Calculated properties

LaAg2Zn10 in Fmmm
functional: r2SCAN meta-GGA
ρλ figure of merit along the worst transport axis: 16.9 ×10⁻¹⁶ Ω m²

monoclinic Zn6FeSc2 in C2/m, #12
functional: r2SCAN meta-GGA
ρλ figure of merit along the worst transport axis: 26.4 ×10⁻¹⁶ Ω m²

hexagonal AlAuSc4C2 in P-6m2, #187
functional: r2SCAN meta-GGA
ρλ figure of merit along the worst transport axis: 113 ×10⁻¹⁶ Ω m²
transport spin polarisation: -12 %

trigonal Ga3Co4Ti2 in P-3m1, #164
functional: r2SCAN meta-GGA
ρλ figure of merit along the worst transport axis: 29.4 ×10⁻¹⁶ Ω m²
transport spin polarisation: 88 %

orthorhombic TiPuAgS4 in Imma, #74
functional: r2SCAN meta-GGA
ρλ figure of merit along the worst transport axis: 221 ×10⁻¹⁶ Ω m²
transport spin polarisation: 89 %

rhombohedral Cu2Ni7Y3 in R-3m, #166
functional: r2SCAN meta-GGA
ρλ figure of merit along the worst transport axis: 18.7 ×10⁻¹⁶ Ω m²

orthorhombic Ga3PdBa in Cmcm, #63
functional: r2SCAN meta-GGA
ρλ figure of merit along the worst transport axis: 27.5 ×10⁻¹⁶ Ω m²

orthorhombic In11Pt6La5 in Cmmm, #65
functional: r2SCAN meta-GGA
ρλ figure of merit along the worst transport axis: 91.4 ×10⁻¹⁶ Ω m²

orthorhombic PtCrV6 in Amm2, #38
functional: r2SCAN meta-GGA
ρλ figure of merit along the worst transport axis: 11.1 ×10⁻¹⁶ Ω m²
transport spin polarisation: -19 %

monoclinic AlPd6Fe3 in P2_1/m, #11
functional: r2SCAN meta-GGA
ρλ figure of merit along the worst transport axis: 25.7 ×10⁻¹⁶ Ω m²
transport spin polarisation: 70 %

orthorhombic GaCuCa in Pnma, #62
functional: r2SCAN meta-GGA
ρλ figure of merit along the worst transport axis: 23.9 ×10⁻¹⁶ Ω m²

tetragonal LaSr3Si8 in P-4m2, #115
functional: r2SCAN meta-GGA
ρλ figure of merit along the worst transport axis: 57.6 ×10⁻¹⁶ Ω m²

ScNiIrZn in Pmmm
functional: r2SCAN meta-GGA
ρλ figure of merit along the worst transport axis: 34.3 ×10⁻¹⁶ Ω m²

hexagonal SnAuTi in P6_3mc, #186
functional: r2SCAN meta-GGA
ρλ figure of merit along the worst transport axis: 89.6 ×10⁻¹⁶ Ω m²

orthorhombic W3Ta3B4 in Amm2, #38
functional: r2SCAN meta-GGA
ρλ figure of merit along the worst transport axis: 16.0 ×10⁻¹⁶ Ω m²

tetragonal AlPt2SrSi in P4/nmm, #129
functional: r2SCAN meta-GGA
ρλ figure of merit along the worst transport axis: 20.3 ×10⁻¹⁶ Ω m²

tetragonal In4Ag3MgLa2 in P-4m2, #115
functional: r2SCAN meta-GGA
ρλ figure of merit along the worst transport axis: 22.9 ×10⁻¹⁶ Ω m²

monoclinic Ga2In2Au7 in C2/m, #12
functional: r2SCAN meta-GGA
ρλ figure of merit along the worst transport axis: 23.3 ×10⁻¹⁶ Ω m²

Sr3Ir3Ga8 in Immm
functional: r2SCAN meta-GGA
ρλ figure of merit along the worst transport axis: 26.6 ×10⁻¹⁶ Ω m²

tetragonal Ru5Hf4Mg in P4/mmm, #123
functional: r2SCAN meta-GGA
ρλ figure of merit along the worst transport axis: 14.6 ×10⁻¹⁶ Ω m²

tetragonal CdHg2 in I4/mmm, #139
functional: r2SCAN meta-GGA
ρλ figure of merit along the worst transport axis: 12.9 ×10⁻¹⁶ Ω m²

rhombohedral La8Si3Te4S in R-3m, #166
functional: r2SCAN+rVV10
ρλ figure of merit along the worst transport axis: 36.8 ×10⁻¹⁶ Ω m²

rhombohedral Al7Zr6 in R-3m, #166
functional: r2SCAN meta-GGA
ρλ figure of merit along the worst transport axis: 30.3 ×10⁻¹⁶ Ω m²

Zr11Ir4Zn9 in Cmmm
functional: r2SCAN meta-GGA
ρλ figure of merit along the worst transport axis: 68.2 ×10⁻¹⁶ Ω m²
transport spin polarisation: 3 %

orthorhombic SnNi2Ho6 in Immm, #71
functional: r2SCAN meta-GGA
ρλ figure of merit along the worst transport axis: 39.6 ×10⁻¹⁶ Ω m²

orthorhombic Cu5Pd2Mn in Pbam, #55
functional: r2SCAN meta-GGA
ρλ figure of merit along the worst transport axis: 17.5 ×10⁻¹⁶ Ω m²

rhombohedral GaZn6NiSr2 in R-3m, #166
functional: r2SCAN meta-GGA
ρλ figure of merit along the worst transport axis: 25.2 ×10⁻¹⁶ Ω m²

Li2AgMnBr6 in P1
functional: r2SCAN+U+rVV10
ρλ figure of merit along the worst transport axis: 155 ×10⁻¹⁶ Ω m²
transport spin polarisation: 100 %

monoclinic Zn4Sr3Ba2 in P2_1/c, #14
functional: r2SCAN meta-GGA
ρλ figure of merit along the worst transport axis: 47.2 ×10⁻¹⁶ Ω m²

tetragonal CoMgLa2 in P4/mmm, #123
functional: r2SCAN meta-GGA
ρλ figure of merit along the worst transport axis: 26.4 ×10⁻¹⁶ Ω m²
transport spin polarisation: 10 %

Zr2TaRu3 in Cmmm
functional: r2SCAN meta-GGA
ρλ figure of merit along the worst transport axis: 15.4 ×10⁻¹⁶ Ω m²

monoclinic Ti6NiN3 in P2_1/m, #11
functional: r2SCAN meta-GGA
ρλ figure of merit along the worst transport axis: 42.8 ×10⁻¹⁶ Ω m²